Computed values

perovskite-type Rh3LaB
functional: r2SCAN
absorption cross section per unit volume of a small sphere in water from 400 to 700 nm: 12 μm²/μm³
absorption cross section per unit volume of a small sphere in water from 700 to 1350 nm: 3.8 μm²/μm³

Al6Fe (space group Cmcm, orthorhombic)
functional: r2SCAN
absorption cross section per unit volume of a small sphere in water from 400 to 700 nm: 6.7 μm²/μm³
absorption cross section per unit volume of a small sphere in water from 700 to 1350 nm: 2.5 μm²/μm³

Sn2In3Mg4 (space group P-1, triclinic)
functional: r2SCAN
absorption cross section per unit volume of a small sphere in water from 400 to 700 nm: 6.0 μm²/μm³
absorption cross section per unit volume of a small sphere in water from 700 to 1350 nm: 1.9 μm²/μm³

Ca3Pd3Ag (space group Cmcm)
functional: r2SCAN
absorption cross section per unit volume of a small sphere in water from 400 to 700 nm: 30 μm²/μm³
absorption cross section per unit volume of a small sphere in water from 700 to 1350 nm: 7.2 μm²/μm³

Ga8Pd2Ni (space group C2/m, monoclinic)
functional: r2SCAN
absorption cross section per unit volume of a small sphere in water from 400 to 700 nm: 12 μm²/μm³
absorption cross section per unit volume of a small sphere in water from 700 to 1350 nm: 3.2 μm²/μm³

Co3Al2Si (space group P4/mmm)
functional: r2SCAN
absorption cross section per unit volume of a small sphere in water from 400 to 700 nm: 16 μm²/μm³
absorption cross section per unit volume of a small sphere in water from 700 to 1350 nm: 10 μm²/μm³

AlRu4Ti3 (space group Pmmm, orthorhombic)
functional: r2SCAN
absorption cross section per unit volume of a small sphere in water from 400 to 700 nm: 6.6 μm²/μm³
absorption cross section per unit volume of a small sphere in water from 700 to 1350 nm: 3.0 μm²/μm³

Zn4RuSc2 (space group P4/nmm, tetragonal)
functional: r2SCAN
absorption cross section per unit volume of a small sphere in water from 400 to 700 nm: 13 μm²/μm³
absorption cross section per unit volume of a small sphere in water from 700 to 1350 nm: 2.9 μm²/μm³

Sn4Ag2Ba3 (space group C2/m, monoclinic)
functional: r2SCAN
absorption cross section per unit volume of a small sphere in water from 400 to 700 nm: 16 μm²/μm³
absorption cross section per unit volume of a small sphere in water from 700 to 1350 nm: 5.9 μm²/μm³

U4C2N (space group R-3m, rhombohedral)
functional: r2SCAN
absorption cross section per unit volume of a small sphere in water from 400 to 700 nm: 12 μm²/μm³
absorption cross section per unit volume of a small sphere in water from 700 to 1350 nm: 6.7 μm²/μm³

Ga2Rh4MgSc (space group P4/mmm, tetragonal)
functional: r2SCAN
absorption cross section per unit volume of a small sphere in water from 400 to 700 nm: 15 μm²/μm³
absorption cross section per unit volume of a small sphere in water from 700 to 1350 nm: 5.7 μm²/μm³

IrCu2Zn (space group I-4m2)
functional: r2SCAN
absorption cross section per unit volume of a small sphere in water from 400 to 700 nm: 16 μm²/μm³
absorption cross section per unit volume of a small sphere in water from 700 to 1350 nm: 5.0 μm²/μm³

BaAu2Si (space group Pm)
functional: r2SCAN
absorption cross section per unit volume of a small sphere in water from 400 to 700 nm: 17 μm²/μm³
absorption cross section per unit volume of a small sphere in water from 700 to 1350 nm: 4.9 μm²/μm³

TiNbPd4 (space group Pmmm)
functional: r2SCAN
absorption cross section per unit volume of a small sphere in water from 400 to 700 nm: 9.3 μm²/μm³
absorption cross section per unit volume of a small sphere in water from 700 to 1350 nm: 5.0 μm²/μm³

Ag3MgSr2As4 (space group P-4m2, tetragonal)
functional: r2SCAN
absorption cross section per unit volume of a small sphere in water from 400 to 700 nm: 12 μm²/μm³
absorption cross section per unit volume of a small sphere in water from 700 to 1350 nm: 13 μm²/μm³

SmRe2 (space group P63/mmc)
functional: r2SCAN
absorption cross section per unit volume of a small sphere in water from 400 to 700 nm: 12 μm²/μm³
absorption cross section per unit volume of a small sphere in water from 700 to 1350 nm: 3.2 μm²/μm³

IrTeSe2 (space group P1, triclinic)
functional: r2SCAN
absorption cross section per unit volume of a small sphere in water from 400 to 700 nm: 9.9 μm²/μm³
absorption cross section per unit volume of a small sphere in water from 700 to 1350 nm: 2.1 μm²/μm³

Sn2PdSr2 (space group C2/m, monoclinic)
functional: r2SCAN
absorption cross section per unit volume of a small sphere in water from 400 to 700 nm: 21 μm²/μm³
absorption cross section per unit volume of a small sphere in water from 700 to 1350 nm: 8.5 μm²/μm³

TiCu6Zn5 (space group Cmmm)
functional: r2SCAN
absorption cross section per unit volume of a small sphere in water from 400 to 700 nm: 13 μm²/μm³
absorption cross section per unit volume of a small sphere in water from 700 to 1350 nm: 3.8 μm²/μm³

Sn3CuNi4La2 (space group P-4m2, tetragonal)
functional: r2SCAN
absorption cross section per unit volume of a small sphere in water from 400 to 700 nm: 22 μm²/μm³
absorption cross section per unit volume of a small sphere in water from 700 to 1350 nm: 6.8 μm²/μm³

MgY2CaO (space group P4/mmm, tetragonal)
functional: r2SCAN
absorption cross section per unit volume of a small sphere in water from 400 to 700 nm: 22 μm²/μm³
absorption cross section per unit volume of a small sphere in water from 700 to 1350 nm: 7.8 μm²/μm³

BiAgPd2 (space group P4/mmm, tetragonal)
functional: r2SCAN
absorption cross section per unit volume of a small sphere in water from 400 to 700 nm: 16 μm²/μm³
absorption cross section per unit volume of a small sphere in water from 700 to 1350 nm: 5.1 μm²/μm³

Fe5W (space group F-43m, cubic)
functional: r2SCAN
absorption cross section per unit volume of a small sphere in water from 400 to 700 nm: 11 μm²/μm³
absorption cross section per unit volume of a small sphere in water from 700 to 1350 nm: 3.9 μm²/μm³

ZnAu2 (space group P63/mmc, hexagonal)
functional: r2SCAN
absorption cross section per unit volume of a small sphere in water from 400 to 700 nm: 25 μm²/μm³
absorption cross section per unit volume of a small sphere in water from 700 to 1350 nm: 2.5 μm²/μm³

Al13Au9Sr4 (space group P-6m2, hexagonal)
functional: r2SCAN
absorption cross section per unit volume of a small sphere in water from 400 to 700 nm: 22 μm²/μm³
absorption cross section per unit volume of a small sphere in water from 700 to 1350 nm: 4.1 μm²/μm³

Ga4Ru5Mo (space group P4/mmm, tetragonal)
functional: r2SCAN
absorption cross section per unit volume of a small sphere in water from 400 to 700 nm: 12 μm²/μm³
absorption cross section per unit volume of a small sphere in water from 700 to 1350 nm: 6.9 μm²/μm³

BiGeTe3 (space group P21/m, monoclinic)
functional: r²SCAN+rVV10
absorption cross section per unit volume of a small sphere in water from 400 to 700 nm: 6.4 μm²/μm³
absorption cross section per unit volume of a small sphere in water from 700 to 1350 nm: 4.0 μm²/μm³

RuLaAsF (space group P4/nmm, tetragonal)
functional: r2SCAN
absorption cross section per unit volume of a small sphere in water from 400 to 700 nm: 16 μm²/μm³
absorption cross section per unit volume of a small sphere in water from 700 to 1350 nm: 3.4 μm²/μm³

Ga4Ag2Mg3 (space group C2/m, monoclinic)
functional: r2SCAN
absorption cross section per unit volume of a small sphere in water from 400 to 700 nm: 8.9 μm²/μm³
absorption cross section per unit volume of a small sphere in water from 700 to 1350 nm: 3.6 μm²/μm³

PdTi4S8 (space group C2/m)
functional: r2SCAN
absorption cross section per unit volume of a small sphere in water from 400 to 700 nm: 16 μm²/μm³
absorption cross section per unit volume of a small sphere in water from 700 to 1350 nm: 7.7 μm²/μm³

ScZr (space group Pnma)
functional: r2SCAN
absorption cross section per unit volume of a small sphere in water from 400 to 700 nm: 14 μm²/μm³
absorption cross section per unit volume of a small sphere in water from 700 to 1350 nm: 4.8 μm²/μm³

Al2CuSr2 (space group Immm, orthorhombic)
functional: r2SCAN
absorption cross section per unit volume of a small sphere in water from 400 to 700 nm: 22 μm²/μm³
absorption cross section per unit volume of a small sphere in water from 700 to 1350 nm: 5.3 μm²/μm³